Computed values

Compound	Space group	Method	450 nm reflectance [%]	550 nm reflectance [%]	633 nm reflectance [%]	650 nm reflectance [%]
Ca2NiAuN	P4/mmm	r²SCAN	43	51	52	52